| Compound | Case | Method | Result |
|---|---|---|---|
| gaseous Si2Cl6⁻ | doublet, anion of: hexachlorodisilane (HCDS) | ωB97X-D3(BJ) | Hirshfeld partial charge on the central silicon atom 0.13 e; Hirshfeld charge on the trichlorosilyl ligand -0.50 e; lowest Hirshfeld charge on a terminal Cl atom bonded to the central Si -0.25 e; highest net Hirshfeld charge among Cl atoms bonded only to the central Si -0.19 e; Hirshfeld spin population on the central Si atom 0.33; Hirshfeld spin population on the trichlorosilyl ligand 0.50 |
| gaseous SiCl3(OSiH3)⁺ | doublet, cation of: trichloro(siloxy)silane | ωB97X-D3(BJ) | Hirshfeld partial charge on the central silicon atom 0.48 e; min. signed Hirshfeld charge on one Cl atom 0.02 e; highest q_Hirshfeld among the Cl atoms 0.15 e; Hirshfeld charge on the siloxo ligand 0.33 e; Hirshfeld spin population on the central Si atom 0.02; least positive Hirshfeld spin population of any chlorine atom 0.00 |